## 1T-SiTe2 (P-3m1), (0001) surface
r2SCAN+D4 results
surface energy: 0.13 J/m2

## orthorhombic hafnium ruthenium boride HfRuB2 (Pnma)
r²SCAN results
shear elastic modulus: 138 GPa
modulus of elasticity: 351 GPa

## cubic silver tantalum telluride Ag3TaTe4 (P-43m)
r²SCAN results
D_calc: 6.29 g/cm3
E_compound − E_competing phases: -51 meV atom⁻¹
crystal binding energy relative to isolated atoms: 3.48 eV atom⁻¹

## monoclinic Sr3PbZr4(AsO4)8 (C2)
PBEsol results
bulk modulus B_0: 46 GPa

## monoclinic AgGeSiP3 (Cc)
HSE06 results
theoretical E_g: 0.57 eV

## Y4AsTe3 (R-3m), (01-18) surface
RPBE results
RPBE-calculated hydrogen adsorption energy ΔE_H*: 0.07 eV

## FeCo7 (Fm-3m)
r²SCAN results
atomic volume: 11.0 Å³/atom

## LaPd2As2 (I4/mmm), (103) surface
r²SCAN results
adsorption energy E_ads of C at the r2SCAN level: 3.383 eV
r²SCAN adsorption energy of CH3: 0.82 eV
E_ads(C) − E_ads(CH3) (r²SCAN): 2.56 eV

## triclinic strontium aluminum nitride Sr3Al3N5 (P-1)
r²SCAN results
D_calc: 4.26 g/cm3
E_compound − E_competing phases: -3 meV atom⁻¹
crystal binding energy relative to isolated atoms: 4.94 eV atom⁻¹

## (111)-oriented cubic intermetallic DyTl3 surface (Pm-3m)
RPBE results
remark: relaxed again to a volume 8% larger than its try's
RPBE-calculated hydrogen adsorption energy ΔE_H*: 0.21 eV
OH adsorption energy using the revised PBE functional of Hammer, Hansen and Nørskov: -1.24 eV
RPBE adsorption energy of H relative to that of OH: 1.44 eV

## AgAsSe3F6 (C2/m)
HSE06 results
theoretical E_g: 2.74 eV

## triclinic Pb15Tm8ZnSb8O48 (P1)
r2SCANh results
D_calc: 9.35 g/cm3